Computed values

## cubic cadmium telluride (110) surface
r2SCAN meta-GGA results
surface energy: 0.3 J/m²

## CeOBr2 in P63/mmc
perturbation theory (r2SCAN) results
electronic permittivity, as AMSET was given it: 7.0

## gamma-CuI in F-43m, gap: HSE06, wavelength: 589, thickness: 500
r2SCAN+rVV10 with independent particles and HSE06's gap results
spread of the onset of absorption between polarisations: 0.00 eV
absorption coefficient at 589 nm: 0.00 per μm
limiting solar efficiency of a film 500 nm thick: 7.7 %
electronic permittivity by independent particles: 5.32
observed: electronic permittivity = 5.5 (optical dielectric constant)

## Y2Mn2Si2C in C2/m
r2SCAN meta-GGA results
largest atomic moment: 2.45 μB
magnetisation: 0.00 T
size of the spin polarisation at Fermi level: 0.00 %
lead of parallel spins over the best other order: -130 meV per magnetic atom

## CoBe2 (211) surface in Fd-3m
r2SCAN meta-GGA results
work function: 4.5 eV

## In2Ge3Bi2 in Pnnm
r2SCAN+rVV10 results
net magnetic moment: 0.0 μB per atom

## Zr4SiC3 in P63/mmc
r2SCAN meta-GGA results
spread of the superconducting gap over the Fermi surface in r2SCAN, with any correction for spin-orbit coupling: 87 %
London penetration depth without defects in r2SCAN, with any correction for spin-orbit coupling: 57 nm
coherence length without defects in r2SCAN, with any correction for spin-orbit coupling: 476 nm
product of λ and the phonons' mean square energy in r2SCAN, with any correction for spin-orbit coupling: 578 meV²
logarithmic mean energy of the phonons that couple in r2SCAN, with any correction for spin-orbit coupling: 20.6 meV

## K2SnAs2S6 in P-3
r2SCAN+rVV10 results
bulk modulus: 35 GPa